With optB88-vdW, we obtain for BaMgAl3 [I-4m2] a bulk elastic modulus of 44 GPa.

Calculations on ordered HgS₀.₂Te₀.₈ [Imm2, orthorhombic] with Stillinger-Weber (force field) yield a bulk elastic modulus of 47 GPa.